| crystal | symmetry | system | lab value | method | remark | result |
|---|---|---|---|---|---|---|
| 4H-SiC | - | Al-on-Si substitution, on the hexagonal site of Si, net spin 1 μB at charge 0 and 0 μB at charge -1 | SiC (4H, P63mc): defect level above the valence band = 0.24 eV (for Al, acceptor, activation energy, approximate), defect level above the valence band = 200 meV, or 0.2 eV (for Al, acceptor, approximate) | HISS | this method missed its lab check | (0/−1) acceptor level above the valence band 0.25 eV; (0/−1) acceptor level below the conduction band 3.43 eV |
| pristine Cu(111) | - | tetrakis(dimethylamido)hafnium adsorbed on a full inhibitor layer of 1-octanethiol (bound by OctSH → C8H17S* + ½ H2; 6.1 per nm²), less one molecule per cell,, 1.48 nm² cell, gas at 10 Pa | - | transition-state theory on optB88-vdW//r2SCAN+rVV10 | not checked against measurements; with estimated vibrations | lg θ_eq for molecular adsorption at 250 °C, with no reactions considered -8.2 |
| silicon dangling bond back-bonded to one silicon and two germanium atoms near the interface of HfO2/SiO2 on Si0.75Ge0.25(001) biaxially strained to match silicon | - | 0.6 Å into the Si0.75Ge0.25 from interface 4, the lower (001) face of Si0.75Ge0.25 against SiO2, total charge 0, reaction: Si-H → bare Si + H on a nearby anion | - | RPBE + transition-state theory with a kT/h prefactor | one path at one site in one model; the same calculation in HSE06 missed its lab check | common logarithm of the forward rate coefficient in s⁻¹, with zero-point correction, at 125 °C -14.2; common logarithm of the forward rate coefficient in s⁻¹, with zero-point correction, at 400 °C -2.9 |
| non-crystalline InGaZnO4 formed by cooling at 270 kelvin per picosecond | - | Ga atom (bonded to 4 O; 3.36 Å from the defect) at interstitial H (charge -1; as a hydroxyl; nearest metals Zn at 2.5 Å, In at 2.7 Å, Ga at 2.9 Å, In at 3.0 Å and In at 3.0 Å) | - | DFT-r2SCAN | such values missed their lab check; a learned potential made the glass; it may ionize in a larger cell; metals trap two of the electrons, and in HSE06 such forms are almost never as stable as charge +1; the sign means little, as η is near 1 | gallium-71 quadrupolar coupling C_Q -11.7 MHz; quadrupole asymmetry parameter η 0.93 |
| SrNi2Ge | P63/mmc | r2SCAN structure | - | DFT-PBEsol | - | average Fermi velocity 6.04 ×10⁵ m/s |
| gaseous PCl2(SH) | - | - | - | PBE0-D3(BJ) | - | dipole moment 1.54 D; ε_HOMO -7.71 eV; calculated HOMO–LUMO gap 6.36 eV; zero-point vibrational energy 34.7 kJ/mol; standard molar entropy S°_m(298 K) 339 J/(mol K); calculated harmonic wavenumber of the strongest IR absorption band 510 cm-1 |
| amorphous SiO2 with 4.1 OH per nm² | - | reaction Ru(tmm)(CO)3 → Ru(tmm)(CO)2* + CO (Ru(tmm)(CO)3 = tricarbonyl(trimethylenemethane)ruthenium) at a full inhibitor layer of (3-aminopropyl)triethoxysilane (bound by APTES + H* → SiC7H18NO2* + C2H6O; 1.4 per nm²), 1.45 nm² cell, gas at 10 Pa | - | transition-state theory on optB88-vdW//r2SCAN+rVV10 | not checked against measurements; from a constrained structure, not a true saddle; one patch of a glass that a learned potential made; other bonds change too; the slab has a lower form; with estimated vibrations | log10 of net reaction events per site per second at 150 °C, disregarding competing reactions -18.1; log10 of net reaction events per site per second at 250 °C, disregarding competing reactions -15.0; log10 of net reaction events per site per second at 350 °C, disregarding competing reactions -12.8 |
| monoclinic (P21/c) ZrO2 with Y on 6.25% of the cation sites and compensating vacancies on 1.56% of the O sites | - | clamped to the polar phase's (111) plane at +1% biaxial strain, in its own lowest orientation, one quasi-random Zr30Y2O63 cell | - | r2SCAN+rVV10 | - | average Born effective charge of Y 3.95 e; average Born effective charge of Zr 5.28 e; average Born effective charge of O -2.64 e |
| Sc_Al substitutional defect at the 180° DW on (10-10) in wz-AlN | - | the zigzag inversion boundary IDB*, charge 0, one defect per 93 Å² of wall, wall moving held flat | - | HSE06 on r2SCAN+rVV10 geometries | not checked against measurements | easier-direction activation barrier for a domain-wall step across the defect 3.044 eV; activation energy for the domain wall to step through the defect (harder direction) 3.161 eV; ΔE_barrier for the DW to pass the defect, overall, easier direction 3.150 eV; highest overall energy barrier for domain-wall motion past the defect in the harder direction 3.167 eV; ΔE‡ for motion of the undefected domain wall, same area of wall 3.071 eV |
| an O vacancy in amorphous In-Ga oxide (In:Ga = 3:1) | - | 180-atom sample no. 7 | - | HSE06 (relaxed in HSE06) | a learned potential made the glass; not checked against measurements; the RPA puts such levels lower in energy | E_c − E(+2/0), lowest-energy site for each charge state -0.57 eV |
| C at the Ir(111)/TiN(111) coincidence interface with Ti-terminated TiN | - | one solute atom per 1.02 nm², matched at 16:13 surface cells, rotated by 13.9°, TiN strained by 0.8% and 0.8% | - | RPBE | the same calculation in r2SCAN missed its lab check; an idealized interface, with no sites tried inside the TiN; the conductor would break within itself first | Δ(2γ_int) per solute atom in the Rice-Wang model, solute on the Ir fracture surface (negative = embrittling) -0.19 eV |
| gas-phase reaction AuCl(NCMe) → AuCl + MeCN | - | NCMe: acetonitrile | - | PBE0-D3(BJ) | - | Au-L bond length in the reactant (L = leaving ligand, bound through N) 1.959 Å; sum of Wiberg-Mayer bond orders to the leaving ligand 0.44; relaxed force constant of the cleaved bond, before cleavage 232 N/m; net Bader charge on the leaving group in the reactant 0.09 e; D_e (frozen fragment geometries) 186 kJ/mol |
| gas-phase dissociative electron attachment e⁻ + CoCp(OH2) → Co(OH2) + Cp⁻ | - | - | - | ωB97M-V//ωB97X-D3(BJ) | not checked against measurements | thermochemical threshold at 0 K 1.46 eV |
| YIrSi3 | I4mm | r2SCAN structure | - | DFT-r2SCAN | - | Sharvin conductance per unit area through the (001) plane 0.369 ×10¹⁵ S/m²; Sharvin conductance per unit area through the (100) plane 0.355 ×10¹⁵ S/m²; Sharvin conductance per unit area through the (110) plane 0.359 ×10¹⁵ S/m²; Sharvin conductance per unit area through the (101) plane 0.374 ×10¹⁵ S/m²; Sharvin conductance per unit area through the (111) plane 0.362 ×10¹⁵ S/m² |
| RuCpEt(CO)2 adsorbed on TiN(111), with a full layer of NH in the places of the next N | - | coverage 1.08 per nm², intact | - | r2SCAN+rVV10 | an idealized termination | surface preparation energy (distortion to the adsorption geometry) 0.04 eV; deformation energy of the adsorbate 0.01 eV; interaction energy (E_int) of the distorted fragments, adsorbate and surface -0.75 eV; adsorption energy contribution from nonlocal vdW correlation -0.55 eV |
| an isolated pair of neutral Ba and Hf atoms | - | lowest electronic state found, relative to the separate atoms | - | scalar-relativistic LDA | not checked against measurements; lacks spin-orbit coupling, which matters here | interatomic potential energy U(r) at r = 1.1 Å 195.7 eV; interatomic potential energy U(r) at r = 1.2 Å 129.4 eV; interatomic potential energy U(r) at r = 1.3 Å 86.59 eV; interatomic potential energy U(r) at r = 1.4 Å 57.52 eV; interatomic potential energy U(r) at r = 1.5 Å 38.13 eV; interatomic potential energy U(r) at r = 1.6 Å 25.16 eV |